First-principles data

Crystal & Symmetry & Case & Method & Remark & Result \\
\hline
Na$_{2}$CdSnS$_{4}$ & I-42m & - & DFT (PBEsol) & - & m$_{h}$* (harmonic average over directions) 0.804 m_0 \\
CsRbSnBr$_{6}$ & F-43m & - & r²SCAN+D3(BJ) & doubtful & m$_{h}$* (harmonic average over directions) 1.131 m_0 \\
CdPbSSe & P3m1 & - & DFT (PBE) & - & m$_{h}$* (harmonic average over directions) 0.707 m_0 \\
α-germanium selenide & - & +1.5% uniaxial deformation along [001] & r²SCAN+rVV10 & - & m$_{h}$* (harmonic average over directions) 1.000 m_0; E$_{strain}$ 0.205 meV per atom; uniaxial stress (tension positive) 0.325 GPa \\
B$_{3}$N$_{2}$P & Imm2 & -1.6% uniaxial deformation along [100] & DFT (PBE) & doubtful & m$_{h}$* (harmonic average over directions) 0.338 m_0 \\
calcite-type zinc carbonate & - & ε$_{biax}$ = +3% in the (10-10) plane & DFT (PBEsol) & - & m$_{h}$* (harmonic average over directions) 1.528 m_0; E$_{strain}$ 8.717 meV per atom; mean in-plane stress (negative in compression) 5.266 GPa \\
PbSi$_{9}$ & I-4 & - & DFT (PBEsol) & - & m$_{h}$* (harmonic average over directions) 0.196 m_0 \\
MgZnSe2 & P3m1 & - & DFT (PBEsol) & - & m$_{h}$* (harmonic average over directions) 0.337 m_0 \\